DFT results

According to PBEsol, the (101) rutile-type iridium oxide surface (d$_{slab}$ = 5.2 Å) has a work function of 5.3 eV.
According to v2-sregTM, the (100) tetragonal SrNiSiN surface [P4/nmm, #129] (d$_{slab}$ = 3.7 Å) has a work function of 2.7 eV.